DFT results

According to ωB97M-V/SMD//B3LYP-D4 with no outer waters, [Sn(H₂O)₅]²⁺ dissolved in water (roughly square pyramidal, singlet) has a smallest WBI between Sn and a coordinated water molecule of 0.25 and a highest Wiberg bond index (WBI) between Sn and a coordinated water molecule of 0.33.